Calculated properties

| compound | space group | case | method | remark | result |
|---|---|---|---|---|---|
| m-ZrO$_{2}$ | - | point defect Cr$_{\mathrm{Zr}}$, charge -2, spin 2, about C1 symmetry, nucleus: Zr with 7 O at 2.05 to 2.32 Å, 3.52 Å from the atom with the most spin | DD-PBE0 on HSE06 geometries | - | Voronoi atomic spin population ρ 0.007 electrons |
| sinoite (Si$_{2}$N$_{2}$O) | - | point defect Bi$_{\mathrm{Si}}$, charge 0, spin 1/2, about C1 symmetry, nucleus: Bi with 1 O at 2.10 Å and 3 N at 2.10 to 2.12 Å, part of the defect, 2.1 Å from the atom with the most spin | PBEsol on HSE06 geometries | - | Voronoi atomic spin population ρ 0.210 electrons |
| diamond cubic Si | No. 227 | point defect Mg$_{\mathrm{i}}$, charge +1, spin 1/2, about Td symmetry, nucleus: Si with 4 Si at 2.36 to 2.43 Å and 1 Mg at 2.78 Å, 2.78 Å from the atom with the most spin, mean of 6 alike | HSE06 | probably depends on the cell's size; sensitive to the k-mesh | Voronoi atomic spin population ρ 0.009 electrons; s contribution to the site's PAW-sphere spin magnetisation 0.002 electrons; p-orbital spin population in the atom's PAW sphere -0.001 electrons; integrated d spin density inside the atomic PAW sphere 0.002 electrons |
| 4H-SiC | - | Mg$_{\mathrm{Si}}$–P$_{\mathrm{C}}$ complex, 4H polytype, charge 0, spin 1/2, on the quasi-cubic site of C and the quasi-cubic site of Si, about Cs symmetry, nucleus: Si with 3 C at 1.86 to 1.88 Å and 1 P at 2.15 Å, 5.21 Å from the atom with the most spin | r2SCAN on HSE06 geometries | - | Voronoi atomic spin population ρ 0.012 electrons |
| zincblende GaAs | - | C$_{\mathrm{As}}$–V$_{\mathrm{As}}$ complex, charge -1, spin 1/2, about C1 symmetry, nucleus: Ga with 3 As at 2.50 to 2.65 Å and 1 Ga at 2.84 Å, 3.51 Å from the atom with the most spin | DD-PBE0 on HSE06 geometries | this charge is never the stable one | Voronoi atomic spin population ρ 0.045 electrons |
| cubic Y2O3 | Ia-3 | Zn on Y's site, charge +1, spin 1, on the Y site with 6 O at a mean 2.28 Å, about C2 symmetry, nucleus: Y with 6 O at 2.21 to 2.34 Å, 2.34 Å from the atom with the most spin, mean of 2 alike | HSE06 | a lower, rearranged state exists | Voronoi atomic spin population ρ -0.007 electrons; s contribution to the site's PAW-sphere spin magnetisation -0.001 electrons; p-orbital spin population in the atom's PAW sphere -0.004 electrons; integrated d spin density inside the atomic PAW sphere -0.008 electrons |
| zincblende SiGe | - | point defect Pd$_{\mathrm{Si}}$, an ordered alloy, charge -1, spin 1/2, about C1 symmetry, nucleus: Ge with 3 Si at 2.38 to 2.41 Å and 1 Pd at 2.42 Å, 2.42 Å from the atom with the most spin | HSE06 | not the lowest state that a search found; the ground state is unsure; sensitive to the k-mesh | Voronoi atomic spin population ρ 0.205 electrons; s contribution to the site's PAW-sphere spin magnetisation 0.029 electrons; p-orbital spin population in the atom's PAW sphere 0.095 electrons |
| alpha-quartz SiO2 | P3221 | Tc on Si's site, charge 0, spin 1/2, about C2 symmetry, nucleus: Tc with 4 O at 1.85 to 1.86 Å, part of the defect and with the most spin | PBEsol on HSE06 geometries | the ground state is unsure | Voronoi atomic spin population ρ 0.707 electrons |
| zinc-blende GaP | F-43m | Cr on Ga's site, charge 0, spin 3/2, about C3v symmetry, nucleus: Ga with 4 P at 2.35 to 2.36 Å, 3.96 Å from the atom with the most spin, mean of 3 alike | HSE06 | - | Voronoi atomic spin population ρ 0.019 electrons; s contribution to the site's PAW-sphere spin magnetisation 0.008 electrons; p-orbital spin population in the atom's PAW sphere 0.015 electrons |
| polar orthorhombic HfO$_{2}$ | No. 29 | La$_{\mathrm{Hf}}$–Ta$_{\mathrm{Hf}}$ complex, charge -3, spin 1/2, about C1 symmetry, nucleus: Ta with 6 O at 2.00 to 2.39 Å and 1 Hf at 2.93 Å, part of the defect and with the most spin | DD-PBE0 on HSE06 geometries | the electron may be partly the host's own | Voronoi atomic spin population ρ 0.555 electrons |
| rutile SnO2 | P42/mnm | Nb on Sn's site next to Zn on Sn's site, charge 0, spin 1/2, about Cs symmetry, nucleus: Sn with 6 O at 2.01 to 2.08 Å, 4.7 Å from the atom with the most spin | PBEsol on HSE06 geometries | - | Voronoi atomic spin population ρ -0.001 electrons |
| zircon (ZrSiO$_{4}$) | - | La$_{\mathrm{Zr}}$–La$_{\mathrm{Zr}}$ complex, charge -1, spin 1/2, about Cs symmetry, nucleus: Si with 4 O at 1.60 to 1.62 Å, 1.62 Å from the atom with the most spin | PBEsol on HSE06 geometries | - | Voronoi atomic spin population ρ -0.006 electrons |